Relaxed structures from a DFT study of Co substituting for Al at the coincidence interface of Al-terminated θ-CuAl2(001) with two sheets of graphene

They can include metastable forms and reference structures, such as a clean host or a free molecule. Learned potentials proposed many of the starting structures, and made any amorphous part.

A periodic cell (Al59C80CoCu30, net moment 1.3 μB), relaxed in r2SCAN+rVV10 with the first 58 atoms held:
170
Lattice="5.9905 5.9905 0 -11.981 5.9905 0 -0.4196 -0.4196 19.7198" pbc="T T T"
C -1.664 1.918 14.944
C -3.055 2.309 14.935
C 0.729 2.502 14.941
C -0.66 2.914 14.92
C -5.859 3.106 14.927
C -7.25 3.51 14.918
C -1.061 4.307 14.917
C -2.451 4.716 14.936
C -7.655 4.902 14.927
C -9.041 5.315 14.938
C -0.06 5.302 14.94
C -5.254 5.507 14.93
C 3.722 5.499 14.941
C 2.335 5.91 14.925
C -2.864 6.102 14.932
C -4.254 6.506 14.918
C -9.45 6.704 14.92
C -10.842 7.105 14.925
C 1.934 7.302 14.92
C -8.452 7.706 14.935
C 0.545 7.71 14.938
C -4.659 7.897 14.932
C -6.044 8.309 14.936
C -2.257 8.504 14.942
C -8.843 9.097 14.944
C -6.454 9.7 14.917
C -7.846 10.1 14.92
C -5.459 10.701 14.94
C -1.261 0.516 14.996
C 1.737 3.51 14.996
C -3.456 3.708 14.985
C -4.858 4.113 14.963
C 1.332 4.911 14.953
C -6.648 5.902 14.963
C -11.84 6.102 14.953
C -0.46 6.701 14.998
C -1.862 7.109 14.981
C -7.053 7.305 14.985
C -3.652 8.898 14.981
C -4.059 10.301 14.998
Cu -1.098 0.675 17.244
Cu 1.895 3.673 17.244
Cu -3.961 3.789 17.232
Cu -6.971 6.799 17.232
Cu -0.973 6.787 17.231
Cu -3.974 9.788 17.231
Al -3.086 1.701 18.49
Al -6.033 2.825 18.484
Al -0.11 2.755 18.494
Al -7.935 4.728 18.484
Al -1.942 4.727 18.487
Al 3.975 4.66 18.494
Al -10.982 5.792 18.486
Al -4.933 5.828 18.483
Al 1.022 5.769 18.486
Al -9.06 7.675 18.49
Al -3.03 7.73 18.478
Al -6.034 8.819 18.487
Al 1.445 2.104 1.116
Al -1.554 3.225 1.103
Al -5.636 5.135 1.09
Al 0.335 5.129 1.114
Al -8.624 6.22 1.095
Al -2.637 6.231 1.1
Al 3.32 6.215 1.102
Al -4.531 8.119 1.085
Al 1.449 8.135 1.111
Al -7.549 9.215 1.102
Al -1.537 9.234 1.111
Al -5.649 11.107 1.115
Cu -0.608 1.182 2.291
Cu -3.599 4.187 2.292
Cu 2.38 4.165 2.29
Cu -6.586 7.177 2.269
Cu -0.599 7.187 2.295
Cu -3.596 10.168 2.266
Al -5.65 9.216 3.446
Al -2.654 2.165 3.478
Al 0.34 3.229 3.484
Al -5.673 3.267 3.48
Al -1.582 5.166 3.499
Al 4.406 5.156 3.48
Al -10.526 6.21 3.496
Al -4.579 6.215 3.463
Al 1.416 6.231 3.476
Al -8.632 8.118 3.495
Al -2.65 8.137 3.459
Al -7.642 5.22 3.562
Cu -0.631 1.212 4.67
Cu -3.627 4.196 4.696
Cu 2.367 4.206 4.67
Cu -6.609 7.215 4.663
Cu -0.623 7.211 4.697
Cu -3.651 10.137 4.653
Co -8.821 6.31 5.693
Al 1.495 2.08 5.8
Al -5.698 5.176 5.802
Al 0.325 5.155 5.841
Al 3.316 6.254 5.828
Al -4.552 8.113 5.812
Al -7.558 9.248 5.812
Al -1.597 9.28 5.812
Al -5.639 11.167 5.814
Al -4.579 2.165 5.892
Al -1.569 3.254 5.851
Al -2.654 6.222 5.869
Cu -0.605 1.211 7.115
Cu 2.393 4.187 7.104
Cu -6.575 7.261 7.064
Cu -3.66 10.149 7.068
Cu -3.627 4.184 7.165
Cu -0.619 7.22 7.164
Al -7.716 5.325 7.878
Al -5.851 3.45 8.032
Al -10.477 6.246 8.005
Al -8.674 8.053 7.983
Al -2.688 2.087 8.098
Al 0.364 3.237 8.085
Al -1.492 5.082 8.096
Al 4.431 5.163 8.106
Al 1.46 6.237 8.109
Al -4.578 6.256 8.085
Al -2.735 8.097 8.067
Al -5.716 9.31 8.073
C -1.188 0.543 11.618
C -2.581 0.946 11.616
C -0.185 1.546 11.615
C -2.985 2.339 11.605
C -4.379 2.744 11.603
C -0.589 2.939 11.612
C -1.982 3.343 11.606
C -7.179 3.538 11.61
C 1.807 3.538 11.617
C -8.571 3.942 11.606
C 0.414 3.942 11.614
C -4.783 4.137 11.608
C -6.176 4.542 11.612
C 2.811 4.541 11.615
C -2.387 4.736 11.603
C -3.78 5.14 11.608
C -8.976 5.335 11.601
C 0.01 5.335 11.609
C -10.369 5.74 11.603
C -1.383 5.74 11.604
C -6.58 5.934 11.607
C 2.407 5.934 11.613
C -7.973 6.338 11.602
C 1.013 6.338 11.603
C -4.184 6.533 11.611
C -5.577 6.937 11.604
C -10.773 7.133 11.612
C -1.788 7.133 11.611
C -3.18 7.537 11.615
C -8.377 7.731 11.605
C 0.608 7.732 11.602
C -9.77 8.136 11.614
C -0.784 8.136 11.608
C -5.981 8.33 11.6
C -7.374 8.735 11.605
C -3.584 8.929 11.608
C -4.978 9.334 11.601
C -7.778 10.127 11.613
C -5.382 10.727 11.608
C -6.774 11.131 11.615
Cu -1.04 0.734 19.622
Cu 1.948 3.73 19.62
Cu -4 3.769 19.606
Cu -6.997 6.765 19.597
Cu -1.008 6.766 19.61
Cu -4.002 9.755 19.598

A periodic cell (Al59C80CoCu30, net moment 1.1 μB), relaxed in r2SCAN+rVV10 with the first 58 atoms held:
170
Lattice="5.9905 5.9905 0 -11.981 5.9905 0 -0.4196 -0.4196 19.7198" pbc="T T T"
C -1.664 1.918 14.944
C -3.055 2.309 14.935
C 0.729 2.502 14.941
C -0.66 2.914 14.92
C -5.859 3.106 14.927
C -7.25 3.51 14.918
C -1.061 4.307 14.917
C -2.451 4.716 14.936
C -7.655 4.902 14.927
C -9.041 5.315 14.938
C -0.06 5.302 14.94
C -5.254 5.507 14.93
C 3.722 5.499 14.941
C 2.335 5.91 14.925
C -2.864 6.102 14.932
C -4.254 6.506 14.918
C -9.45 6.704 14.92
C -10.842 7.105 14.925
C 1.934 7.302 14.92
C -8.452 7.706 14.935
C 0.545 7.71 14.938
C -4.659 7.897 14.932
C -6.044 8.309 14.936
C -2.257 8.504 14.942
C -8.843 9.097 14.944
C -6.454 9.7 14.917
C -7.846 10.1 14.92
C -5.459 10.701 14.94
C -1.261 0.516 14.996
C 1.737 3.51 14.996
C -3.456 3.708 14.985
C -4.858 4.113 14.963
C 1.332 4.911 14.953
C -6.648 5.902 14.963
C -11.84 6.102 14.953
C -0.46 6.701 14.998
C -1.862 7.109 14.981
C -7.053 7.305 14.985
C -3.652 8.898 14.981
C -4.059 10.301 14.998
Cu -1.098 0.675 17.244
Cu 1.895 3.673 17.244
Cu -3.961 3.789 17.232
Cu -6.971 6.799 17.232
Cu -0.973 6.787 17.231
Cu -3.974 9.788 17.231
Al -3.086 1.701 18.49
Al -6.033 2.825 18.484
Al -0.11 2.755 18.494
Al -7.935 4.728 18.484
Al -1.942 4.727 18.487
Al 3.975 4.66 18.494
Al -10.982 5.792 18.486
Al -4.933 5.828 18.483
Al 1.022 5.769 18.486
Al -9.06 7.675 18.49
Al -3.03 7.73 18.478
Al -6.034 8.819 18.487
Al 1.432 2.115 1.106
Al -1.561 3.226 1.105
Al -5.627 5.132 1.093
Al 0.331 5.134 1.113
Al -8.63 6.233 1.091
Al -2.634 6.225 1.116
Al 3.316 6.22 1.093
Al -4.524 8.12 1.086
Al 1.444 8.136 1.12
Al -7.544 9.223 1.091
Al -1.532 9.222 1.11
Al -5.65 11.107 1.094
Cu -0.624 1.179 2.276
Cu -3.596 4.183 2.316
Cu 2.374 4.18 2.28
Cu -6.581 7.174 2.268
Cu -0.601 7.178 2.32
Cu -3.594 10.171 2.264
Al -7.544 5.133 3.449
Al -10.554 6.22 3.449
Al -2.653 2.156 3.49
Al -5.62 3.203 3.53
Al 0.327 3.229 3.462
Al 4.403 5.128 3.474
Al -1.589 5.161 3.538
Al -4.555 6.21 3.481
Al 1.419 6.224 3.489
Al -2.634 8.13 3.475
Al -8.621 8.151 3.454
Al -5.649 9.207 3.454
Cu -3.616 10.168 4.637
Cu -0.62 1.17 4.654
Cu -3.61 4.183 4.74
Cu 2.368 4.181 4.667
Cu -6.605 7.173 4.654
Cu -0.612 7.177 4.743
Al 1.427 2.124 5.764
Al -1.546 3.221 5.845
Al -5.651 5.163 5.83
Al -8.667 6.232 5.76
Al 3.288 6.224 5.817
Al -4.567 8.087 5.796
Al -1.571 9.246 5.823
Al -5.74 11.032 5.754
Al 0.358 5.141 5.86
Al -4.593 2.19 5.973
Al -2.62 6.199 5.96
Al -7.669 9.109 5.961
Cu -3.647 10.136 7.029
Cu -0.659 1.143 7.059
Cu 2.388 4.17 7.135
Cu -6.632 7.178 7.117
Cu -3.609 4.205 7.246
Cu -0.603 7.204 7.249
Co -9.086 7.717 7.661
Al -2.626 2.127 8.148
Al -5.97 3.578 8.078
Al -1.29 4.881 8.095
Al 4.479 5.066 8.081
Al -10.701 6.074 8.132
Al 1.535 6.249 8.133
Al -4.561 6.332 8.116
Al -2.701 8.168 8.122
Al -5.633 9.197 8.111
Al 0.58 2.953 8.242
Al -7.908 5.454 8.285
C -1.143 0.418 11.632
C -0.14 1.422 11.629
C -2.94 2.215 11.618
C -4.334 2.62 11.618
C -0.544 2.815 11.626
C -1.937 3.219 11.62
C -7.133 3.413 11.631
C 1.853 3.414 11.624
C 0.46 3.818 11.625
C -4.737 4.013 11.625
C -6.13 4.417 11.631
C 2.856 4.417 11.621
C -2.341 4.612 11.617
C -3.734 5.016 11.621
C -8.931 5.21 11.617
C 0.055 5.211 11.619
C -10.324 5.615 11.622
C -1.337 5.615 11.616
C -6.534 5.809 11.621
C 2.453 5.809 11.621
C -7.927 6.214 11.61
C 1.059 6.214 11.613
C -4.138 6.409 11.623
C -5.531 6.813 11.616
C 3.455 6.812 11.627
C -10.728 7.009 11.624
C -1.742 7.008 11.626
C -3.134 7.412 11.63
C -8.332 7.608 11.611
C 0.654 7.608 11.617
C -9.724 8.012 11.62
C -0.739 8.012 11.625
C -5.937 8.206 11.609
C -7.33 8.611 11.61
C -3.539 8.804 11.626
C -4.933 9.21 11.616
C -2.535 9.807 11.626
C -7.733 10.003 11.619
C -5.337 10.603 11.626
C -6.73 11.006 11.628
Cu -1.042 0.736 19.61
Cu 1.946 3.733 19.613
Cu -4.002 3.769 19.617
Cu -6.994 6.763 19.598
Cu -1.006 6.764 19.62
Cu -3.997 9.758 19.599

A periodic cell (Al59C80CoCu30, net moment 1.1 μB), relaxed in r2SCAN+rVV10 with the first 58 atoms held:
170
Lattice="5.9905 5.9905 0 -11.981 5.9905 0 -0.4196 -0.4196 19.7198" pbc="T T T"
C -1.664 1.918 14.944
C -3.055 2.309 14.935
C 0.729 2.502 14.941
C -0.66 2.914 14.92
C -5.859 3.106 14.927
C -7.25 3.51 14.918
C -1.061 4.307 14.917
C -2.451 4.716 14.936
C -7.655 4.902 14.927
C -9.041 5.315 14.938
C -0.06 5.302 14.94
C -5.254 5.507 14.93
C 3.722 5.499 14.941
C 2.335 5.91 14.925
C -2.864 6.102 14.932
C -4.254 6.506 14.918
C -9.45 6.704 14.92
C -10.842 7.105 14.925
C 1.934 7.302 14.92
C -8.452 7.706 14.935
C 0.545 7.71 14.938
C -4.659 7.897 14.932
C -6.044 8.309 14.936
C -2.257 8.504 14.942
C -8.843 9.097 14.944
C -6.454 9.7 14.917
C -7.846 10.1 14.92
C -5.459 10.701 14.94
C -1.261 0.516 14.996
C 1.737 3.51 14.996
C -3.456 3.708 14.985
C -4.858 4.113 14.963
C 1.332 4.911 14.953
C -6.648 5.902 14.963
C -11.84 6.102 14.953
C -0.46 6.701 14.998
C -1.862 7.109 14.981
C -7.053 7.305 14.985
C -3.652 8.898 14.981
C -4.059 10.301 14.998
Cu -1.098 0.675 17.244
Cu 1.895 3.673 17.244
Cu -3.961 3.789 17.232
Cu -6.971 6.799 17.232
Cu -0.973 6.787 17.231
Cu -3.974 9.788 17.231
Al -3.086 1.701 18.49
Al -6.033 2.825 18.484
Al -0.11 2.755 18.494
Al -7.935 4.728 18.484
Al -1.942 4.727 18.487
Al 3.975 4.66 18.494
Al -10.982 5.792 18.486
Al -4.933 5.828 18.483
Al 1.022 5.769 18.486
Al -9.06 7.675 18.49
Al -3.03 7.73 18.478
Al -6.034 8.819 18.487
Al 1.43 2.118 1.127
Al -1.541 3.209 1.105
Al -5.634 5.129 1.083
Al 0.352 5.115 1.114
Al -8.636 6.236 1.087
Al -2.638 6.229 1.096
Al 3.338 6.198 1.127
Al -4.532 8.126 1.096
Al 1.466 8.115 1.087
Al -7.55 9.22 1.105
Al -1.532 9.228 1.093
Al -5.647 11.113 1.113
Cu -0.606 1.172 2.328
Cu -3.58 4.171 2.272
Cu 2.392 4.166 2.328
Cu -6.591 7.181 2.273
Cu -0.583 7.171 2.268
Cu -3.587 10.179 2.268
Al -2.631 8.132 3.446
Al -2.625 2.133 3.488
Al -5.61 3.227 3.46
Al 0.383 3.193 3.545
Al -7.529 5.15 3.462
Al -1.537 5.125 3.456
Al 4.414 5.151 3.544
Al -10.551 6.22 3.486
Al -4.562 6.197 3.453
Al 1.449 6.2 3.488
Al -8.627 8.139 3.492
Al -5.633 9.223 3.454
Cu -0.588 7.187 4.643
Cu -3.573 10.175 4.643
Cu -3.578 4.18 4.662
Cu -6.578 7.184 4.662
Cu -0.596 1.181 4.752
Cu 2.402 4.175 4.753
Al -4.496 2.137 5.803
Al 0.337 5.14 5.838
Al -2.637 6.238 5.763
Al -8.623 6.272 5.804
Al -4.52 8.126 5.764
Al -1.448 9.311 5.751
Al -5.624 11.097 5.836
Al -1.567 3.222 5.852
Al -7.541 9.19 5.852
Al 1.402 2.167 5.981
Al -5.514 5.25 5.965
Al 3.381 6.171 5.981
Cu -0.553 7.22 7.039
Cu -3.543 10.213 7.037
Cu -3.585 4.203 7.128
Cu -6.56 7.178 7.13
Cu -0.615 1.172 7.264
Cu 2.391 4.161 7.265
Co -4.107 6.653 7.667
Al -2.767 2.116 8.126
Al -5.646 3.257 8.088
Al 0.042 3.519 8.097
Al 4.739 4.812 8.096
Al -7.511 5.124 8.09
Al -10.508 6.171 8.149
Al -8.646 8.007 8.128
Al -2.481 8.286 8.129
Al 1.391 6.239 8.153
Al -1.822 5.459 8.274
Al -5.304 8.938 8.276
C -1.175 0.59 11.62
C -2.567 0.993 11.617
C -0.172 1.594 11.618
C -2.972 2.387 11.609
C -4.366 2.792 11.613
C -0.577 2.986 11.614
C -1.969 3.39 11.609
C -7.165 3.586 11.634
C 1.82 3.586 11.62
C -8.557 3.99 11.629
C 0.428 3.99 11.618
C -4.77 4.185 11.617
C -6.162 4.589 11.627
C 2.824 4.588 11.618
C -2.375 4.783 11.607
C -3.767 5.188 11.61
C -8.962 5.382 11.617
C 0.024 5.382 11.619
C -10.356 5.788 11.614
C -1.37 5.787 11.613
C -6.566 5.981 11.617
C 2.421 5.98 11.617
C -7.959 6.385 11.613
C 1.027 6.385 11.613
C -4.171 6.58 11.614
C -5.562 6.984 11.61
C -10.761 7.181 11.617
C -1.775 7.181 11.628
C -3.167 7.584 11.627
C -8.364 7.779 11.609
C 0.622 7.78 11.617
C -9.758 8.184 11.617
C -0.771 8.184 11.629
C -5.968 8.377 11.607
C -7.361 8.782 11.61
C -3.57 8.976 11.628
C -4.964 9.381 11.613
C -7.765 10.175 11.614
C -5.369 10.775 11.619
C -6.761 11.178 11.618
Cu -1.041 0.733 19.63
Cu 1.953 3.729 19.632
Cu -3.996 3.765 19.6
Cu -6.996 6.766 19.601
Cu -1.005 6.76 19.602
Cu -3.999 9.755 19.601

A periodic cell (Al59C80CoCu30, net moment 1.1 μB), relaxed in r2SCAN+rVV10 with the first 58 atoms held:
170
Lattice="5.9905 5.9905 0 -11.981 5.9905 0 -0.4196 -0.4196 19.7198" pbc="T T T"
C -1.664 1.918 14.944
C -3.055 2.309 14.935
C 0.729 2.502 14.941
C -0.66 2.914 14.92
C -5.859 3.106 14.927
C -7.25 3.51 14.918
C -1.061 4.307 14.917
C -2.451 4.716 14.936
C -7.655 4.902 14.927
C -9.041 5.315 14.938
C -0.06 5.302 14.94
C -5.254 5.507 14.93
C 3.722 5.499 14.941
C 2.335 5.91 14.925
C -2.864 6.102 14.932
C -4.254 6.506 14.918
C -9.45 6.704 14.92
C -10.842 7.105 14.925
C 1.934 7.302 14.92
C -8.452 7.706 14.935
C 0.545 7.71 14.938
C -4.659 7.897 14.932
C -6.044 8.309 14.936
C -2.257 8.504 14.942
C -8.843 9.097 14.944
C -6.454 9.7 14.917
C -7.846 10.1 14.92
C -5.459 10.701 14.94
C -1.261 0.516 14.996
C 1.737 3.51 14.996
C -3.456 3.708 14.985
C -4.858 4.113 14.963
C 1.332 4.911 14.953
C -6.648 5.902 14.963
C -11.84 6.102 14.953
C -0.46 6.701 14.998
C -1.862 7.109 14.981
C -7.053 7.305 14.985
C -3.652 8.898 14.981
C -4.059 10.301 14.998
Cu -1.098 0.675 17.244
Cu 1.895 3.673 17.244
Cu -3.961 3.789 17.232
Cu -6.971 6.799 17.232
Cu -0.973 6.787 17.231
Cu -3.974 9.788 17.231
Al -3.086 1.701 18.49
Al -6.033 2.825 18.484
Al -0.11 2.755 18.494
Al -7.935 4.728 18.484
Al -1.942 4.727 18.487
Al 3.975 4.66 18.494
Al -10.982 5.792 18.486
Al -4.933 5.828 18.483
Al 1.022 5.769 18.486
Al -9.06 7.675 18.49
Al -3.03 7.73 18.478
Al -6.034 8.819 18.487
Al 1.426 2.116 1.128
Al -1.544 3.208 1.104
Al -5.632 5.131 1.074
Al 0.348 5.114 1.114
Al -8.637 6.237 1.086
Al -2.635 6.229 1.096
Al 3.334 6.197 1.127
Al -4.53 8.127 1.096
Al 1.466 8.116 1.087
Al -7.554 9.218 1.105
Al -1.53 9.231 1.101
Al -5.65 11.111 1.113
Cu -0.612 1.167 2.327
Cu -3.589 4.171 2.265
Cu 2.384 4.16 2.327
Cu -6.591 7.176 2.265
Cu -0.583 7.166 2.275
Cu -3.597 10.179 2.275
Al -4.551 6.211 3.444
Al -2.632 2.128 3.483
Al -5.64 3.205 3.461
Al 0.367 3.184 3.543
Al -7.56 5.128 3.46
Al -1.547 5.12 3.454
Al 4.398 5.143 3.545
Al -10.558 6.214 3.49
Al 1.441 6.194 3.493
Al -8.635 8.132 3.485
Al -2.619 8.146 3.455
Al -5.645 9.22 3.455
Cu -3.61 4.166 4.64
Cu -6.596 7.156 4.64
Cu -0.606 7.16 4.663
Cu -3.605 10.161 4.663
Cu -0.607 1.168 4.751
Cu 2.383 4.166 4.752
Al -5.736 5.031 5.746
Al -1.562 3.239 5.833
Al -8.681 6.214 5.802
Al -2.665 6.215 5.763
Al -4.549 8.102 5.763
Al 1.438 8.068 5.803
Al -7.528 9.201 5.836
Al 0.35 5.15 5.852
Al -5.62 11.113 5.853
Al 1.406 2.174 5.981
Al 3.386 6.176 5.98
Al -1.671 9.092 5.968
Cu -3.64 4.128 7.034
Cu -6.634 7.124 7.037
Cu -0.629 7.166 7.13
Cu -3.598 10.135 7.13
Cu -0.586 1.186 7.263
Cu 2.401 4.187 7.264
Co -3.084 7.683 7.667
Al -2.679 2.171 8.141
Al -5.66 3.228 8.09
Al 0.047 3.541 8.094
Al 4.749 4.829 8.096
Al -7.527 5.095 8.086
Al -4.711 6.051 8.133
Al -10.42 6.226 8.129
Al 1.449 6.326 8.13
Al -8.587 8.094 8.147
Al -1.885 5.411 8.28
Al -5.363 8.884 8.273
C -1.249 0.614 11.619
C -2.641 1.016 11.619
C 1.146 1.214 11.614
C -0.246 1.617 11.617
C 2.149 2.217 11.618
C -3.046 2.41 11.616
C -4.44 2.815 11.617
C -0.651 3.009 11.617
C -2.043 3.413 11.616
C -7.24 3.608 11.625
C 1.746 3.609 11.62
C -8.632 4.012 11.617
C 0.353 4.013 11.616
C -4.845 4.208 11.629
C 4.142 4.207 11.615
C -6.237 4.611 11.635
C 2.749 4.612 11.618
C -2.448 4.806 11.611
C -3.841 5.211 11.622
C 5.146 5.211 11.614
C -9.036 5.405 11.613
C -0.051 5.406 11.612
C -10.43 5.811 11.607
C -1.444 5.811 11.606
C -6.641 6.004 11.629
C 2.346 6.004 11.615
C -8.034 6.408 11.618
C 0.952 6.409 11.608
C -4.244 6.604 11.622
C -5.637 7.007 11.623
C -1.849 7.205 11.613
C -3.241 7.608 11.619
C -8.439 7.802 11.614
C 0.547 7.803 11.612
C -0.846 8.207 11.616
C -6.042 8.4 11.612
C -7.435 8.806 11.615
C -3.644 8.999 11.615
C -5.037 9.405 11.607
C -5.442 10.798 11.611
Cu -1.041 0.73 19.63
Cu 1.949 3.731 19.631
Cu -3.996 3.767 19.596
Cu -6.994 6.766 19.597
Cu -1.003 6.761 19.605
Cu -3.999 9.757 19.604

A periodic cell (Al59C80CoCu30, net moment 1.1 μB), relaxed in r2SCAN+rVV10 with the first 58 atoms held:
170
Lattice="5.9905 5.9905 0 -11.981 5.9905 0 -0.4196 -0.4196 19.7198" pbc="T T T"
C -1.664 1.918 14.944
C -3.055 2.309 14.935
C 0.729 2.502 14.941
C -0.66 2.914 14.92
C -5.859 3.106 14.927
C -7.25 3.51 14.918
C -1.061 4.307 14.917
C -2.451 4.716 14.936
C -7.655 4.902 14.927
C -9.041 5.315 14.938
C -0.06 5.302 14.94
C -5.254 5.507 14.93
C 3.722 5.499 14.941
C 2.335 5.91 14.925
C -2.864 6.102 14.932
C -4.254 6.506 14.918
C -9.45 6.704 14.92
C -10.842 7.105 14.925
C 1.934 7.302 14.92
C -8.452 7.706 14.935
C 0.545 7.71 14.938
C -4.659 7.897 14.932
C -6.044 8.309 14.936
C -2.257 8.504 14.942
C -8.843 9.097 14.944
C -6.454 9.7 14.917
C -7.846 10.1 14.92
C -5.459 10.701 14.94
C -1.261 0.516 14.996
C 1.737 3.51 14.996
C -3.456 3.708 14.985
C -4.858 4.113 14.963
C 1.332 4.911 14.953
C -6.648 5.902 14.963
C -11.84 6.102 14.953
C -0.46 6.701 14.998
C -1.862 7.109 14.981
C -7.053 7.305 14.985
C -3.652 8.898 14.981
C -4.059 10.301 14.998
Cu -1.098 0.675 17.244
Cu 1.895 3.673 17.244
Cu -3.961 3.789 17.232
Cu -6.971 6.799 17.232
Cu -0.973 6.787 17.231
Cu -3.974 9.788 17.231
Al -3.086 1.701 18.49
Al -6.033 2.825 18.484
Al -0.11 2.755 18.494
Al -7.935 4.728 18.484
Al -1.942 4.727 18.487
Al 3.975 4.66 18.494
Al -10.982 5.792 18.486
Al -4.933 5.828 18.483
Al 1.022 5.769 18.486
Al -9.06 7.675 18.49
Al -3.03 7.73 18.478
Al -6.034 8.819 18.487
Al 1.429 2.114 1.107
Al -1.558 3.227 1.104
Al -5.623 5.132 1.093
Al 0.333 5.133 1.114
Al -8.634 6.231 1.09
Al -2.63 6.225 1.116
Al 3.316 6.217 1.094
Al -4.524 8.118 1.085
Al 1.449 8.135 1.12
Al -7.546 9.22 1.083
Al -1.53 9.223 1.111
Al -5.652 11.104 1.1
Cu -0.625 1.184 2.282
Cu -3.59 4.187 2.316
Cu 2.382 4.178 2.275
Cu -6.582 7.179 2.259
Cu -0.595 7.18 2.319
Cu -3.586 10.169 2.271
Al -7.535 5.134 3.449
Al -8.634 8.136 3.447
Al -2.648 2.159 3.494
Al -5.606 3.209 3.531
Al 0.339 3.233 3.461
Al -1.575 5.167 3.535
Al 4.432 5.15 3.473
Al -10.567 6.204 3.457
Al -4.547 6.213 3.473
Al 1.424 6.225 3.488
Al -2.629 8.134 3.478
Al -5.621 9.227 3.451
Cu -6.588 7.195 4.631
Cu -0.604 1.199 4.67
Cu -3.592 4.189 4.739
Cu 2.402 4.192 4.652
Cu -0.603 7.187 4.742
Cu -3.589 10.181 4.658
Al -7.448 9.318 5.749
Al 1.454 2.147 5.764
Al 0.353 5.121 5.844
Al -5.664 5.151 5.816
Al -8.643 6.252 5.758
Al 3.343 6.28 5.816
Al -4.513 8.142 5.791
Al -1.577 9.229 5.836
Al -1.561 3.211 5.861
Al -4.599 2.181 5.971
Al -2.627 6.192 5.957
Al -5.526 11.248 5.967
Cu -6.559 7.228 7.021
Cu -0.591 1.192 7.141
Cu 2.439 4.239 7.054
Cu -3.593 10.21 7.122
Cu -3.622 4.178 7.244
Cu -0.634 7.188 7.247
Co -10.119 6.675 7.663
Al -2.682 2.039 8.128
Al -5.98 3.556 8.076
Al -1.304 4.866 8.093
Al 4.501 5.094 8.08
Al -4.619 6.25 8.132
Al -2.784 8.115 8.105
Al -8.48 8.297 8.131
Al -5.62 9.215 8.107
Al 0.628 3.002 8.243
Al 1.445 6.196 8.152
Al -7.851 5.504 8.28
C -1.171 0.48 11.627
C -0.167 1.483 11.625
C -2.968 2.277 11.619
C -4.362 2.682 11.62
C -0.572 2.876 11.627
C -1.965 3.28 11.621
C -7.162 3.475 11.633
C 1.824 3.475 11.636
C 0.431 3.88 11.633
C -4.766 4.074 11.63
C -6.158 4.478 11.638
C 2.828 4.479 11.633
C -2.369 4.673 11.62
C -3.762 5.077 11.627
C -8.96 5.272 11.617
C 0.027 5.272 11.627
C -10.352 5.677 11.613
C -1.366 5.677 11.621
C -6.562 5.871 11.634
C 2.424 5.871 11.628
C -7.955 6.276 11.625
C 1.03 6.276 11.62
C -4.166 6.47 11.63
C -5.559 6.874 11.628
C 3.427 6.874 11.628
C -10.756 7.07 11.622
C -1.77 7.07 11.628
C -3.163 7.474 11.632
C -8.361 7.669 11.631
C 0.626 7.67 11.62
C -9.753 8.073 11.633
C -0.767 8.073 11.627
C -5.964 8.268 11.62
C -7.357 8.672 11.628
C -3.567 8.866 11.625
C -4.96 9.272 11.614
C -2.564 9.87 11.625
C -7.761 10.065 11.63
C -5.365 10.665 11.616
C -6.757 11.069 11.624
Cu -1.045 0.736 19.614
Cu 1.946 3.73 19.609
Cu -3.999 3.766 19.617
Cu -6.996 6.762 19.595
Cu -1.006 6.766 19.621
Cu -3.997 9.755 19.602
